Simulation summary

When wurtzite AlN with Mg on 12.5% of the cation sites and Zr on 12.5% of the cation sites (stress-free, one quasi-random Al36Mg6Zr6N48 cell, single domain) is calculated with r²SCAN+rVV10, the clamped-ion contribution to the piezoelectric constant e33 is -0.44 C m⁻², the ion-relaxation contribution to e33 is 2.88 C m⁻² and the clamped-ion elastic stiffness C33 is 403 GPa.
We ran r²SCAN+rVV10 on polar o-HfO₂ with 3.12% of the cations replaced by Ba and 1.56% of the O sites left vacant as compensation ((001) layer strained biaxially by -1%, random alloy modelled by a single Hf₃₁BaO₆₃ SQS, no domain walls, long axis as 1 and polarization direction as 3, fluorite taken as the nonpolar reference) and found that its clamped-ion contribution to the piezoelectric constant e33 is 0.60 C m⁻², its ion-relaxation contribution to e33 is -1.75 C m⁻² and its clamped-ion elastic stiffness C33 is 446 GPa.
When wurtzite AlN co-doped with Mg (16.7% of cation sites) and Ta (8.33% of cation sites) ((0001) growth plane, +1% biaxial strain, one quasi-random Al₃₆Mg₈Ta₄N₄₈ simulation cell, free of domain walls) is calculated with r²SCAN+rVV10, the clamped-ion contribution to the piezoelectric constant e33 is -0.40 C m⁻², the ion-relaxation contribution to e33 is 2.48 C m⁻² and the clamped-ion elastic stiffness C33 is 409 GPa.
We ran r²SCAN+rVV10 on polar orthorhombic (Pca21) Hf0.5Zr0.5O2 with Mg on 3.12% of the cation sites and compensating vacancies on 1.56% of the O sites ((001) film at +2% biaxial strain, one quasi-random Zr16Hf15MgO63 cell, single domain, axis 1 the long one and 3 along the polarization as counted from fluorite) and found that its clamped-ion contribution to the piezoelectric constant e33 is 0.56 C m⁻², its ion-relaxation contribution to e33 is -2.53 C m⁻² and its clamped-ion elastic stiffness C33 is 414 GPa.
We ran r²SCAN+rVV10 on wurtzite-structure AlN with 50% of its cation sites occupied by Er (zero stress, one Al₂₄Er₂₄N₄₈ special quasirandom structure (SQS), single-domain) and found that its clamped-ion contribution to the piezoelectric constant e33 is -0.45 C m⁻², its ion-relaxation contribution to e33 is 3.09 C m⁻² and its clamped-ion elastic stiffness C33 is 326 GPa.
We ran r²SCAN+rVV10 on polar orthorhombic (Pca21) Hf0.5Zr0.5O2 with La on 3.12% of the cation sites, Gd on 3.12% of the cation sites and compensating vacancies on 1.56% of the O sites (stress-free, one quasi-random Hf15Zr15LaGdO63 cell, single domain, axis 1 the long one and 3 along the polarization as counted from fluorite) and found that its clamped-ion contribution to the piezoelectric constant e33 is 0.59 C m⁻², its ion-relaxation contribution to e33 is -2.21 C m⁻² and its clamped-ion elastic stiffness C33 is 423 GPa.
When wurtzite AlN co-doped with Ca (4.17% of cation sites) and V (2.08% of cation sites) (zero stress, one Al₄₅Ca₂VN₄₈ special quasirandom structure (SQS), single-domain) is calculated with r²SCAN+rVV10, the clamped-ion contribution to the piezoelectric constant e33 is -0.46 C m⁻², the ion-relaxation contribution to e33 is 2.00 C m⁻² and the clamped-ion elastic stiffness C33 is 449 GPa.
When polar orthorhombic (Pca21) Hf0.5Zr0.5O2 with Gd on 6.25% of the cation sites and compensating vacancies on 1.56% of the O sites ((111) film at -3% biaxial strain, one quasi-random Hf15Zr15Gd2O63 cell, single domain, axis 1 the long one and 3 along the polarization as counted from fluorite) is calculated with r²SCAN+rVV10, the clamped-ion contribution to the piezoelectric constant e33 is 0.61 C m⁻², the ion-relaxation contribution to e33 is -3.05 C m⁻² and the clamped-ion elastic stiffness C33 is 467 GPa.